DFT-r2SCAN gives Ca4Pd3Pt in P4/mmm, #123 an unscreened plasma energy of the conduction electrons of 3.76 eV, an unscreened plasma energy (minimum over polarisation directions) of 3.70 eV, a lowest plasmon energy of 9.99 eV, a Q_LSP (−ε′/ε″) at 633 nm of 1.2, a solar absorptance of an opaque sample of 31 % and a fraction of daylight transmitted by a 10-nm-thick film of 44 %. DFT-r2SCAN gives Ir7Zn in Fm-3m, #225 an unscreened plasma energy of the conduction electrons of 7.67 eV, a Q_LSP (−ε′/ε″) at 633 nm of 0.75, a solar absorptance of an opaque sample of 21 %, a fraction of daylight transmitted by a 10-nm-thick film of 12 % and a mean imaginary part of the interband dielectric function from 800 to 2500 nm of 74. DFT-r2SCAN predicts that CTi2Zn MAX phase has an unscreened plasma energy of the conduction electrons of 4.21 eV, an unscreened plasma energy (minimum over polarisation directions) of 2.12 eV, a lowest plasmon energy of 13.58 eV, a solar absorptance of an opaque sample of 47 %, a fraction of daylight transmitted by a 10-nm-thick film of 38 % and an energy width ΔE of the hyperbolic window of 0.00 eV. DFT-r2SCAN predicts that CuGeSr in I4_1md, #109 has an unscreened plasma energy of the conduction electrons of 3.81 eV, an unscreened plasma energy (minimum over polarisation directions) of 3.70 eV, a lowest plasmon energy of 12.55 eV, a Q_LSP (−ε′/ε″) at 633 nm of 0.58, a solar absorptance of an opaque sample of 47 % and a fraction of daylight transmitted by a 10-nm-thick film of 44 %.